PbSe3Sr2 (P-3m1) / r²SCAN+rVV10 / mean effective mass m* of the heavier charge carrier 0.59 m_e
scheelite calcium wolframate / r²SCAN / mean effective mass m* of the heavier charge carrier 3.73 m_e / mean effective mass ratio max(me*, mh*)/min(me*, mh*) 1.17
BaCsSb (P63/mmc) / r²SCAN / mean effective mass m* of the heavier charge carrier 0.33 m_e
ClGaSe (Pnnm) / r²SCAN+rVV10 / mean effective mass m* of the heavier charge carrier 2.26 m_e / mean effective mass ratio max(me*, mh*)/min(me*, mh*) 7.01